Calculated properties

Task: estimate the r²SCAN+rVV10 result for Pd substituting for Cu in stannite Cu2CdSnS4 in I-42m (1 in 8).
Answer: substitution energy 1.06 eV

Task: estimate the PET-OMat-S (machine-learned potential) result for a mercury atom occupying an indium lattice site (Hg_In) (site 1 of 2) in RbAcIn2Br6 in R3 (1 out of 6).
Answer: substitution energy 1.13 eV

Q: What does HSE06+D3(BJ) give for a germanium atom occupying a carbon lattice site (Ge_C) in Y2CBr2 in R-3m (1 out of 7)?
A: The substitution energy is 0.17 eV.

Task: estimate the r²SCAN+D4 result for a boron atom occupying a carbon lattice site (B_C) (5-fold site) in calcium dicarbide-III (1 out of 16).
Answer: substitution energy 2.62 eV

Q: What does HSE06 give for a niobium atom occupying a hafnium lattice site (Nb_Hf) in Hf4InSn in P4/mcc (1 out of 16) (remark: doubtful: it includes the strain energy of another functional's geometry)?
A: The substitution energy is 0.38 eV.

Task: estimate the r²SCAN+rVV10 result for a silicon atom occupying an antimony lattice site (Si_Sb) in SrMn2Sb2 in P-3m1 (1 out of 12) (remark: doubtful: it includes the strain energy of another functional's geometry).
Answer: substitution energy 1.29 eV

Q: What does HSE06 give for an antimony atom occupying a rhodium lattice site (Sb_Rh) in B2 RhIn (1 out of 16)?
A: The substitution energy is 4.02 eV.

Q: What does PET-OMat-S (machine-learned potential) give for a barium atom occupying a strontium lattice site (Ba_Sr) in SrIrZn2 in R3m (1 out of 8)?
A: The substitution energy is 0.15 eV.

Task: estimate the PET-OMat-S (machine-learned potential) result for Al substituting for Ta in KTaO3 in Pm-3m (1 in 8).
Answer: substitution energy 5.10 eV

Q: What does HSE06 give for a zirconium atom occupying a titanium lattice site (Zr_Ti) in CrTi2Ge2 in P4/mbm (1 out of 12)?
A: The substitution energy is -0.12 eV.

Task: estimate the r²SCAN+SOC result for a lutetium atom occupying a scandium lattice site (Lu_Sc) (next to 8 Sc and 4 Zr) in MgSc4Zr in P4/mmm (1 out of 16).
Answer: substitution energy 0.07 eV

Task: estimate the PET-OMat-S (machine-learned potential) result for a gold atom occupying a rhodium lattice site (Au_Rh) (site 2 of 2) in VRh6Al in P4/mmm (1 out of 24).
Answer: substitution energy 0.46 eV